At the HSE06 level, ScCuIn (space group #189) shows a theoretical energy band gap of 0.00 eV.

According to HSE06, TaCrMo₄C₄ (space group #10) has a theoretical energy band gap of 0.00 eV.

At the HSE06 level, a (001)-oriented NbWMo₂C₂ surface (space group #4) (t_film = 12.1 Å) shows a theoretical energy band gap of 0.00 eV.

According to HSE06+D3(BJ), a sheet of ordered Ga₂S₁.₅Te₁.₅ (space group #8) (2 layers thick) has a theoretical energy band gap of 0.00 eV.

At the PBEsol level, a (010)-oriented Ta₃W₂Mo₂ surface (space group #2) (t_film = 6.0 Å) shows a theoretical energy band gap of 0.00 eV.

At the HSE06 level, a (101) film of Ta₂Al (approx. thickness 10 Å, Ga instead of the outermost Al) shows a theoretical energy band gap of 0.00 eV.

According to HSE06, MgCdZn₂Se₄ (space group #8) has a theoretical energy band gap of 2.06 eV.

At the HISS level, Pd₃PtSi₄ (space group #6) shows a theoretical energy band gap of 0.00 eV.